Simulation summary

At the HSEsol level, In16SnGe7Te32 (space group I-4) shows a theoretical band gap of 0.87 eV.

At the r2SCAN+rVV10 level, vulcanite CuTe shows a theoretical band gap of 0.00 eV.